DFT results

At the r2SCAN+D3(BJ) level, a free-standing 2D crystal of CdTeMoO6 (P-421m) (layer count 1) shows a conduction band minimum below the vacuum level of 4.7 eV.
At the MS2 level, a free-standing 2D crystal of MoSSe (P-3m1) (2 layers thick) shows a conduction band minimum below the vacuum level of 3.7 eV.
At the DFT-PBE level, the (110) surface of ordered PbTe0.5S0.5 (P4/mmm) (9.5 Å thick film) shows a conduction band minimum below the vacuum level of 4.1 eV.
At the revTPSS level, the (11-20) surface of MgHgTe2 (R3m) (4.6 Å film) shows a conduction band minimum below the vacuum level of 3.4 eV.
At the DFT-PBEsol level, the (111) surface of cubic BaF2 (Fm-3m) (7.2 Å thick film) shows a conduction band minimum below the vacuum level of 1.2 eV.
According to SCAN, a free-standing 2D crystal of SnO (Pmn21) (3 layers thick) has a conduction band minimum below the vacuum level of 3.2 eV. As measured, SnO (P4/nmm) has an electron affinity of 3.8 eV (printed film about 4 nm thick, UPS).
At the DFT (LDA) level, a sheet of Ga2SeS (P3m1) (1 layer) (remark: doubtful) shows a conduction band minimum below the vacuum level of 3.7 eV.
According to DFT-PBEsol, the (100) surface of LaSbTe (P4/nmm) (4.4 Å thick film) has a conduction band minimum below the vacuum level of 4.8 eV.